thortveitite-type Mn₂P₂O₇ (C2/m) by HSE06+BSE → binding energy E_bind of the lowest momentum-direct exciton 0.914 eV, BSE refractive index at 589 nm 1.708; vs measured: refractive index = 1.695 (at 589 nm)
Sr₂GaNbO₆ (I4/m) by HSE06+BSE → binding energy E_bind of the lowest momentum-direct exciton 0.855 eV, BSE refractive index at 589 nm 2.200